Relaxed structures from a DFT study of Zn substituting for Al at the (112)[1-10] symmetric tilt grain boundary in θ-CuAl2

They can include metastable forms and reference structures, such as a clean host or a free molecule. Learned potentials proposed many of the starting structures, and made any amorphous part.

A slab (91 Al, 46 Cu and 1 Zn atoms), relaxed in r2SCAN with the first 26 atoms held:
138
Lattice="8.4873 4.8752 0 0 9.7504 0 0 0 36.73" pbc="T T F"
Al 4.653 9.861 16.33
Cu 5.326 12.283 16.344
Cu 1.134 2.365 16.442
Cu 1.128 7.278 16.404
Cu 5.34 7.372 16.353
Al 7.498 8.501 16.944
Al 7.402 13.268 17.236
Al 3.289 3.054 17.622
Al 3.202 7.982 17.62
Al 0.022 5.878 18.091
Al 8.321 5.877 18.073
Cu 2.542 5.522 18.235
Cu 2.274 10.495 18.33
Al 5.314 6.227 18.544
Cu 5.461 8.673 18.502
Al 5.428 11.358 18.605
Al 1.071 3.484 19.176
Al 1.094 8.432 19.334
Cu 7.394 7.242 19.864
Cu 7.496 12.094 19.878
Cu 3.29 2.313 19.969
Cu 3.291 7.186 19.957
Al 6.75 4.679 20.083
Al 3.899 9.619 20.14
Al 6.899 9.654 20.135
Al 3.986 4.658 20.159
Zn 5.706 9.413 6.325
Al 3.232 8.376 6.483
Al 3.18 3.45 6.965
Cu 3.192 6.069 7.192
Al 7.327 11.107 7.338
Al 7.499 6.235 7.54
Al 1.137 4.944 7.64
Al 5.218 4.941 7.71
Cu 1.096 7.402 7.725
Cu 5.267 7.436 7.816
Al 1.513 9.887 7.799
Cu 1.102 2.53 7.909
Cu 5.232 12.245 7.919
Al 4.181 10.056 8.306
Al 7.455 13.459 8.548
Al 7.383 8.671 8.621
Al 3.169 7.44 9.309
Al 3.159 2.468 9.54
Cu 1.08 3.786 10.001
Cu 5.297 3.789 10.018
Al 0.335 6.21 9.984
Al 6.043 6.243 10.049
Cu 1.03 8.615 9.97
Cu 5.304 8.636 10.045
Al 6.111 11.095 10.035
Al 0.289 1.349 10.054
Al 3.199 5.099 10.651
Al 3.155 9.839 10.789
Al 7.433 8.594 11.424
Al 7.419 13.438 11.409
Al 1.831 2.517 12.104
Cu 1.08 4.953 12.091
Cu 5.31 4.967 12.122
Al 1.823 7.391 12.072
Al 4.534 7.412 12.129
Cu 1.04 9.812 12.091
Cu 5.321 9.85 12.149
Al 4.568 12.285 12.12
Al 7.431 6.233 12.732
Al 7.439 11.101 12.745
Al 3.196 4.876 13.519
Al 3.19 9.731 13.54
Al 0.252 3.65 14.148
Cu 1.062 1.266 14.173
Al 6.096 3.708 14.207
Cu 1.062 6.145 14.168
Cu 5.323 6.172 14.211
Al 0.268 8.524 14.161
Al 6.084 8.588 14.229
Cu 5.315 11.04 14.233
Al 3.186 2.529 14.85
Al 3.192 7.403 14.86
Al 7.44 5.954 15.539
Al 7.454 10.95 15.552
Al 1.782 4.774 16.067
Al 1.809 9.68 16.088
Al 4.598 4.947 16.239
Al 1.142 1.105 20.705
Al 1.18 5.89 20.692
Al 5.377 7.306 21.394
Al 5.403 12.121 21.38
Cu 7.507 6.047 22.036
Al 2.459 3.539 22.125
Cu 3.275 6.022 22.127
Al 2.49 8.42 22.135
Al 8.296 8.431 22.101
Cu 3.271 10.9 22.148
Cu 7.546 10.922 22.11
Al 8.313 13.327 22.064
Al 5.393 4.735 22.721
Al 5.406 9.61 22.787
Al 1.146 1.232 23.531
Al 1.151 6.102 23.547
Cu 7.53 4.847 24.108
Al 6.733 12.141 24.149
Al 4.012 2.392 24.226
Cu 3.235 4.812 24.189
Al 4.034 7.269 24.226
Al 6.768 7.27 24.191
Cu 3.288 9.697 24.214
Cu 7.524 9.694 24.193
Al 1.128 3.559 24.9
Al 1.179 8.468 24.864
Al 5.36 4.896 25.456
Al 5.408 9.775 25.626
Al 8.365 6.103 26.228
Cu 7.541 13.346 26.154
Cu 3.232 3.63 26.303
Al 2.482 6.109 26.264
Cu 3.283 8.513 26.335
Cu 7.495 8.501 26.324
Al 2.572 10.951 26.325
Al 8.241 10.976 26.264
Al 5.357 7.24 26.919
Al 5.378 12.166 26.899
Al 1.056 8.584 27.698
Al 1.138 3.557 27.767
Al 6.493 4.929 27.812
Cu 3.314 2.373 28.525
Al 3.552 4.813 28.49
Cu 3.323 7.243 28.506
Cu 7.393 7.179 28.49
Cu 7.429 12.275 28.52
Al 3.329 9.669 28.645
Al 7.359 9.692 28.559
Al 1.141 6.127 28.739
Al 1.062 1.211 29.017
Cu 5.366 8.567 29.302
Al 5.369 11.082 29.521
Cu 5.409 3.717 29.62
Al 5.364 6.23 29.86
Al 7.638 4.682 30.185

A slab (92 Al and 46 Cu atoms), relaxed in r2SCAN with the first 26 atoms held:
138
Lattice="8.4873 4.8752 0 0 9.7504 0 0 0 36.73" pbc="T T F"
Al 4.653 9.861 16.33
Cu 5.326 12.283 16.344
Cu 1.134 2.365 16.442
Cu 1.128 7.278 16.404
Cu 5.34 7.372 16.353
Al 7.498 8.501 16.944
Al 7.402 13.268 17.236
Al 3.289 3.054 17.622
Al 3.202 7.982 17.62
Al 0.022 5.878 18.091
Al 8.321 5.877 18.073
Cu 2.542 5.522 18.235
Cu 2.274 10.495 18.33
Al 5.314 6.227 18.544
Cu 5.461 8.673 18.502
Al 5.428 11.358 18.605
Al 1.071 3.484 19.176
Al 1.094 8.432 19.334
Cu 7.394 7.242 19.864
Cu 7.496 12.094 19.878
Cu 3.29 2.313 19.969
Cu 3.291 7.186 19.957
Al 6.75 4.679 20.083
Al 3.899 9.619 20.14
Al 6.899 9.654 20.135
Al 3.986 4.658 20.159
Al 5.722 9.335 6.108
Al 3.212 8.382 6.449
Al 3.174 3.475 6.969
Cu 3.19 6.081 7.208
Al 7.307 11.103 7.261
Al 7.5 6.25 7.539
Al 1.119 4.956 7.637
Al 5.221 4.955 7.712
Cu 1.09 7.412 7.725
Cu 5.275 7.475 7.821
Cu 1.095 2.541 7.91
Al 1.562 9.906 7.855
Cu 5.228 12.239 7.91
Al 4.28 9.996 8.285
Al 7.451 13.449 8.528
Al 7.349 8.719 8.613
Al 3.17 7.439 9.317
Al 3.161 2.437 9.504
Cu 1.078 3.785 9.997
Cu 5.296 3.778 10.009
Al 0.329 6.205 9.988
Al 6.047 6.242 10.049
Cu 1.018 8.607 9.973
Al 0.289 1.348 10.058
Cu 5.303 8.619 10.101
Al 6.114 11.089 10.05
Al 3.197 5.079 10.644
Al 3.161 9.832 10.77
Al 7.434 8.595 11.431
Al 7.417 13.434 11.408
Al 1.83 2.512 12.095
Cu 1.082 4.946 12.091
Cu 5.31 4.958 12.115
Al 1.813 7.384 12.069
Al 4.529 7.404 12.148
Cu 1.044 9.805 12.091
Al 4.568 12.277 12.116
Cu 5.315 9.848 12.175
Al 7.432 6.224 12.733
Al 7.439 11.099 12.748
Al 3.197 4.87 13.516
Al 3.186 9.733 13.543
Al 0.254 3.646 14.148
Cu 1.062 1.264 14.17
Al 6.097 3.705 14.206
Cu 1.063 6.141 14.168
Cu 5.325 6.167 14.209
Al 0.269 8.522 14.161
Al 6.087 8.587 14.239
Cu 5.314 11.042 14.241
Al 3.185 2.528 14.851
Al 3.192 7.401 14.86
Al 7.441 5.951 15.54
Al 7.456 10.953 15.553
Al 1.779 4.772 16.07
Al 1.814 9.68 16.085
Al 4.597 4.947 16.238
Al 1.143 1.107 20.704
Al 1.179 5.889 20.692
Al 5.377 7.305 21.394
Al 5.403 12.121 21.38
Cu 7.508 6.048 22.035
Al 2.458 3.539 22.124
Cu 3.275 6.022 22.126
Al 2.491 8.42 22.135
Al 8.296 8.431 22.102
Cu 3.272 10.899 22.148
Cu 7.546 10.923 22.11
Al 8.315 13.327 22.063
Al 5.394 4.736 22.721
Al 5.407 9.609 22.787
Al 1.146 1.232 23.53
Al 1.152 6.102 23.546
Cu 7.531 4.847 24.107
Al 6.734 12.141 24.149
Al 4.012 2.392 24.225
Cu 3.235 4.812 24.187
Al 4.035 7.269 24.225
Al 6.769 7.27 24.191
Cu 3.289 9.697 24.213
Cu 7.524 9.695 24.193
Al 1.128 3.559 24.899
Al 1.18 8.468 24.863
Al 5.361 4.897 25.455
Al 5.408 9.775 25.626
Al 8.367 6.104 26.227
Cu 7.543 13.346 26.152
Cu 3.232 3.63 26.301
Al 2.482 6.11 26.262
Cu 3.283 8.513 26.334
Cu 7.496 8.502 26.324
Al 2.572 10.951 26.324
Al 8.24 10.976 26.265
Al 5.358 7.24 26.917
Al 5.378 12.168 26.898
Al 1.056 8.585 27.698
Al 1.139 3.557 27.765
Al 6.497 4.93 27.81
Cu 3.316 2.373 28.524
Al 3.555 4.813 28.487
Cu 3.324 7.243 28.504
Cu 7.395 7.18 28.487
Cu 7.431 12.275 28.517
Al 3.329 9.669 28.646
Al 7.364 9.691 28.561
Al 1.143 6.127 28.737
Al 1.063 1.213 29.019
Cu 5.369 8.566 29.298
Al 5.371 11.082 29.519
Cu 5.412 3.717 29.616
Al 5.366 6.229 29.857
Al 7.642 4.678 30.183
